First-principles data

| Compound | Space group | Method | Formation energy [eV per atom] | experiment |
|---|---|---|---|---|
| As2 Cu1 La1 Li2 | #156 | r2SCAN | -1.03 | - |
| orthorhombic perovskite terbium cobaltite | - | PBE | -2.27 | - |
| TlCl | Immm | r2SCAN+rVV10 | -1.20 | TlCl (Pm-3m): formation enthalpy -204.1 kJ/mol (298 K) |
| Mg1 Rb2 S4 Si1 | #5 | r2SCAN+rVV10 | -1.38 | - |